Computed values

formula; system; functional; remark; Gibbs free energy change for the reaction at 25 °C [kJ/mol]
aqueous reaction that forms 2 mol of B(OH)₃ from 1 mol each of H₂O and B(OH)₂(OB(OH)₂); undissociated solutes at 1 mol L⁻¹ in pure water, no explicit solvent molecules; ωB97M-V/C-PCM//B3LYP-D4; checked against only a few measurements; -16.5
formation of H₂O and B(OH)₂(OOH) from B(OH)₃ and H₂O₂ in aqueous solution; undissociated solutes at 1 mol L⁻¹ in pure water, no explicit solvent molecules; LC-ωPBE-D3(BJ)/SMD//B3LYP-D4; checked against only a few measurements; 18.3
the aqueous reaction Si(OH)(NH2)2(OSiH3) + H3PO4 → Si(OH)(NH2)2(OP(O)(OH)2) + SiH3(OH); undissociated molecules at 1 mol/L in pure water, no explicit solvent; PBE0-D3(BJ)/SMD//B3LYP-D4; checked against only a few measurements; -21.1
reaction H₃PO₄ + SiCl(OSiH₃)₃ → SiCl(OSiH₃)₂(OP(O)(OH)₂) + SiH₃(OH) in aqueous solution; undissociated solutes at 1 mol L⁻¹ in pure water, no explicit solvent molecules; ωB97M-V/C-PCM//B3LYP-D4; checked against only a few measurements; 25.7